Computed values

PET-OMat-S (machine-learned potential) gives Cd4S3Te in Pmn21 a bulk elastic modulus of 48 GPa.
SevenNet-0 (machine-learned potential) gives Sc3Mn2Pd in P4/mmm (remark: doubtful: it relaxed to a cell whose proportions differ from the given one's by over 8%) a bulk elastic modulus of 83 GPa.
HSE06 gives rhombohedral ordered BaMg<sub>1.5</sub>Zn<sub>0.5</sub> in R-3m a bulk elastic modulus of 23 GPa.
SevenNet-0 (machine-learned potential) predicts that tetragonal Sr<sub>2</sub>ZnAl<sub>7</sub> in P-4m2 has a bulk elastic modulus of 50 GPa.
PBEsol gives cubic YAlF<sub>6</sub> in Fm-3m a bulk elastic modulus of 97 GPa.
PBEsol gives tetragonal Ba<sub>4</sub>H<sub>4</sub>At<sub>3</sub>Br in I4mm a bulk elastic modulus of 25 GPa.
SevenNet-0 (machine-learned potential) predicts that AgIrCuAl3 in P2/m has a bulk elastic modulus of 102 GPa.
LDA predicts that rhombohedral Li<sub>3</sub>CuCl<sub>4</sub> in R3m has a bulk elastic modulus of 39 GPa.
LDA predicts that HgCd2STe2 in C2 has a bulk elastic modulus of 43 GPa.
MACE-MPA-0 (machine-learned potential) gives monoclinic Nb<sub>2</sub>Se<sub>5</sub> in C2/m (remark: doubtful: it relaxed to a cell whose proportions differ from the given one's by over 8%) a bulk elastic modulus of 20 GPa.
PBEsol predicts that cubic LiScNiPb in F-43m has a bulk elastic modulus of 90 GPa.
PET-OMat-S (machine-learned potential) gives MgYCu2Ga2 in P-3m1 a bulk elastic modulus of 77 GPa.